Calculated properties

At the PBEsol+D3 level, the (110) surface of 3C-carborundum (F-43m) (slab thickness 9.3 Å, H-passivated) (remark: doubtful: it includes the strain energy of another functional's geometry) shows a surface energy γ relative to the bulk crystal and gas-phase H2 of 0.033 J m⁻².
At the r2SCAN meta-GGA level, the (110) surface of zinc blende Si0.5Ge0.5 (F-43m) (slab thickness 15.7 Å, H-passivated) shows a surface energy γ relative to the bulk crystal and gas-phase H2 of 0.231 J m⁻².
According to DFT (PBE), the (10-10) surface of hexagonal diamond elemental silicon (slab thickness 10.0 Å, H-passivated) has a surface energy γ relative to the bulk crystal and gas-phase H2 of 0.106 J m⁻².
At the PET-OMAD-S (machine-learned potential) level, the (0001) surface of 4H-germanium (slab thickness 6.6 Å, H-passivated) shows a surface energy γ relative to the bulk crystal and gas-phase H2 of 0.267 J m⁻².